Task: estimate the DFT-r2SCAN result for Cu2O3 (Fdd2).
Answer: calculated band gap 0.4 eV